Simulation summary

| Crystal | Space group | System | Theory | Remark | Result |
|---|---|---|---|---|---|
| reaction Rh(acac)(CO)2* + O* → Rh(acac)(CO)* + CO2* on Rh(211) precovered with 7.9 O per nm² | - | 1.78 nm² cell, acac: acetylacetonate | harmonic transition-state theory on rev-vdW-DF2 | this method missed its lab check on clean surfaces' barriers; the surface itself rearranges; the layer rearranges into a higher form than its reference, and a lower one may exist; the barrier may be too high, as the path starts above the reactants' lowest state; the barrier may be too low, as DFT didn't follow the whole path; DFT didn't follow the whole path; may be too fast, as any rise to the separated fragments isn't counted | log10 of the forward rate constant in s⁻¹ (200 °C, per site at unit coverages) -10.8; log10 of the forward rate constant in s⁻¹ (300 °C, per site at unit coverages) -6.7; log10 of the forward rate constant in s⁻¹ (400 °C, per site at unit coverages) -3.8 |
| amorphous Ta2O5 with a surface OH density of 4.7 nm⁻² | - | C atom (in C6H18N3Ti; bonded to 3 H and N; one of 6 alike) of the adsorbed product of the step O-H* + Ti(NMe2)4 → O-Ti(NMe2)3* + HNMe2, 0.79 nm⁻² coverage | PBEsol ΔSCF on r2SCAN+rVV10 geometries | not checked against measurements; one small patch, and a learned potential made the glass; the surface is metastable, as it has a lower form; the product may have lower forms | core-level C 1s binding-energy shift (relative to C bonded to 3 H and N in gaseous Ti(NMe2)4, a mean over 8 such atoms) -0.80 eV |
| diamond cubic Si | Fd-3m | Au on Si's site next to Se on Si's site, charge +1, spin 1, about C3v symmetry, nucleus: Si with 4 Si at 2.34 to 2.36 Å, 3.86 Å from the atom with the most spin, mean of 6 alike | DD-PBE0 on HSE06 geometries | the ground state is unsure; the isotropic part lacks core polarization | isotropic ²⁹Si hyperfine coupling a -7.11 MHz; axial ²⁹Si hyperfine coupling b (A∥ = a + 2b) -2.12 MHz |
| β-Ga2O3 | C2/m | defect pair of F on the O site and Be on the Ga site (F_O–Be_Ga), charge 0, on the Ga site with 4 O at 1.84 to 1.87 Å and the O site with 3 Ga at 1.84 to 1.94 Å, atom: O with 1 Be at 1.61 Å and 3 Ga at 2.03 to 2.07 Å, 1.6 Å from the defect | r2SCAN ΔSCF | such values missed their lab check | core-level O 1s binding-energy shift (relative to the same site in the perfect crystal) -0.33 eV; core-level O 1s binding-energy shift (relative to the mean over O's sites in the perfect crystal) -0.22 eV; initial-state part of the O 1s shift (relative to the same site in the perfect crystal) -0.50 eV; final-state (screening) part of the O 1s shift (relative to the same site in the perfect crystal) 0.17 eV |